Simulation summary

LAK run on YAgAl (P6̄2m), lattice parameters set to YCuAl values finished: D(E) averaged from about 0.2 eV below to about 0.2 eV above EF = 0.454 states/eV per atom
optB86b-vdW run on AlBNP (Pmm2), uniaxially strained by -2.4% along [001] finished: D(E) averaged from about 0.2 eV below to about 0.2 eV above EF = 0.155 states/eV per atom, mean magnitude of the group velocity on the Fermi surface = 8.859 10⁵ m/s
DFT-r2SCAN run on Gd2BiO2 (I4/mmm), +2% biaxial strain in the (001) plane finished: D(E) averaged from about 0.2 eV below to about 0.2 eV above EF = 0.133 states/eV per atom, spin polarization ratio near the Fermi energy = -2.94 %, largest local spin magnetic moment μ_spin = 6.920 Bohr magnetons, energy relative to the unstrained structure = 8.933 meV atom⁻¹, average in-plane stress (tensile positive) = 3.325 GPa
LDA (VWN) run on Ag₅Pb (R32) finished: D(E) averaged from about 0.2 eV below to about 0.2 eV above EF = 0.271 states/eV per atom